Computed values

With DFT (r2SCAN), we obtain for Ir3PdSn4 (P2/m, No. 10) a permittivity at 633 nm (ε1) of -7.5 and a permittivity at 633 nm (ε2) of 17. Calculations on La3HfAs4 (Cmmm) with r2SCAN+rVV10 yield a permittivity at 633 nm (ε1) of 10 and a permittivity at 633 nm (ε2) of 9.3. With DFT (r2SCAN), we obtain for LaCuGa11 (C2/m) a permittivity at 633 nm (ε1) of -34 and a permittivity at 633 nm (ε2) of 34. With DFT (r2SCAN), we obtain for La5Ir2AuIn2 (P4/mbm) a permittivity at 633 nm (ε1) of -2.5 and a permittivity at 633 nm (ε2) of 16.